Calculated properties

WTa in Fd3̄m, No. 227 by DFT (r2SCAN) -> magnetic moment 0.00 μ_B/atom
Al₈Fe₄La in I4/mmm, No. 139 by DFT (r2SCAN) -> magnetic moment 0.00 μ_B/atom
Sn₂Cs₃I₉ in R3m, No. 160 by r²SCAN+rVV10 -> magnetic moment 0.00 μ_B/atom
VCrMn₂O₈ in Immm, No. 71 by r²SCAN+U -> magnetic moment 0.00 μ_B/atom
Ga₂Mn₆LiGe₄ in P6/mmm, No. 191 by DFT (PBE) -> magnetic moment 1.00 μ_B/atom
Cs₈Te₃ in Pmmm, No. 47 by DFT (r2SCAN) -> magnetic moment 0.00 μ_B/atom
URh2GaSi in P4/nmm by DFT (r2SCAN) -> magnetic moment 0.00 μ_B/atom
rubidium hexabromotitanate(IV) (Rb₂TiBr₆) in Fm3̄m, No. 225 by DFT (PBE) -> magnetic moment 0.00 μ_B/atom
NaPrC₂O₆ in Pmc2₁, No. 26 by DFT (PBE) (remark: 4f moments left out) -> magnetic moment 0.00 μ_B/atom
ordered In₀.₅Al₀.₅F₂ in Ama2, No. 40 by DFT (PBE) -> magnetic moment 0.00 μ_B/atom
gallium niobate (GaNbO₄) in C2/m, No. 12 by DFT (r2SCAN) -> magnetic moment 0.00 μ_B/atom
Mn₂MgSr₂P₂O₂ in I4/mmm, No. 139 by DFT (r2SCAN) -> magnetic moment 0.00 μ_B/atom
Ca2AsF in I-42d by DFT (r2SCAN) -> magnetic moment 0.00 μ_B/atom
CrBrCl in I4₁md, No. 109 by r²SCAN+U -> magnetic moment 0.00 μ_B/atom
Tl₂SBr₆ in Fm3̄m, No. 225 by r²SCAN+rVV10 -> magnetic moment 0.00 μ_B/atom
Be₄MoZr in F4̄3m, No. 216 by DFT (r2SCAN) -> magnetic moment 0.23 μ_B/atom
silver tetrachlorogallate (AgGaCl₄) in Cmcm, No. 63 by DFT (r2SCAN) -> magnetic moment 0.00 μ_B/atom
ordered CaIn₀.₅Ga₁.₅P₂ in P3m1, No. 156 by DFT (LDA) -> magnetic moment 0.00 μ_B/atom
CsCuZrTeSe2 in Cmcm by r²SCAN+rVV10 -> magnetic moment 0.00 μ_B/atom
MgGeO₂ in C2/c, No. 15 by r²SCAN+U -> magnetic moment 0.00 μ_B/atom
MnTl₂F₆ in Fm3̄m, No. 225 by r²SCAN+U -> magnetic moment 0.00 μ_B/atom
BeNaN in P6₃/mmc, No. 194 by DFT (r2SCAN) -> magnetic moment 0.00 μ_B/atom
Cu2AsTe in Pmm2 by DFT (r2SCAN) -> magnetic moment 0.00 μ_B/atom
Pb₄AuCs in I4/mcm, No. 140 by DFT (r2SCAN) -> magnetic moment 0.00 μ_B/atom
Hg2CdZnPo4 in I-42m by r²SCAN+rVV10 -> magnetic moment 0.00 μ_B/atom
Li2Ni3VO8 in R3m by DFT (r2SCAN) -> magnetic moment 0.21 μ_B/atom
In₄FeCdO₈ in F4̄3m, No. 216 by r²SCAN+U -> magnetic moment 0.00 μ_B/atom
VCrRb₂Cl₆ in C2/m, No. 12 by r²SCAN+U+rVV10 (remark: the magnetic order is undecided) -> magnetic moment 0.00 μ_B/atom
Hf₃Ge₂ in P4/mbm, No. 127 by DFT (r2SCAN) -> magnetic moment 0.00 μ_B/atom
Cs2AlH2(BH4) in Cmcm by DFT (r2SCAN) -> magnetic moment 0.00 μ_B/atom
RbLi2AsS4 in I-42m by r²SCAN+rVV10 -> magnetic moment 0.00 μ_B/atom
BaGe₂S₅ in C2, No. 5 by r²SCANh -> magnetic moment 0.00 μ_B/atom